[MACE-MPA-0 (machine-learned potential)] GeSi3 (space group P3m1, trigonal), (11-20) facet, d_slab = 11.7 Å, hydrogen termination: surface energy referenced to the bulk and molecular H2 = 0.081 J/m2